DFT results

MnGe (space group P213), (001) surface, 4.8 Å film / DFT-LDA / vacuum work function: 4.82 eV
Ru-Rh compound Ru5Rh2 (space group C2/m, monoclinic), (100) slab, 8.8-Å-thick slab / rev-vdW-DF2 / vacuum work function: 5.08 eV
hcp Hf(10-10), 5.5-Å-thick slab / r2SCAN meta-GGA / vacuum work function: 4.04 eV [measured: Hf (P63/mmc): work function 3.53 eV (thermionic)]
rutile VO2(001) (space group P42/mnm, tetragonal), 5.4-Å-thick slab / revPBE / vacuum work function: 4.66 eV [measured: VO2 (P21/c): work function 4.81 eV]
molybdenum nitride (MoN) (space group P63/mmc, hexagonal), (10-10) slab, 12.3-Å-thick slab / r²SCAN+D3(BJ)-ATM / vacuum work function: 4.83 eV [measured: MoN (phase not stated): work function 5.33 eV (capacitor top electrode material)]
C1 Ge1 Si2(11-20) (space group P63mc, hexagonal), 5.1-Å-thick slab / DFT (PBEsol) / vacuum work function: 4.99 eV
B2 N1 P1(11-20) (space group R3m, rhombohedral), 4.4-Å-thick slab / revPBE / vacuum work function: 5.41 eV
δ-WN(11-20), 8.6-Å-thick slab / WC / vacuum work function: 4.56 eV [measured: WN (phase not stated): work function 5 eV (capacitor top electrode material)]